DFT results

| crystal | space group | theory | spin-spiral twist rate from the generalised Bloch theorem [° per nm] |
|---|---|---|---|
| ZnCo2MnO4 | Pm | LDA+U | 249 |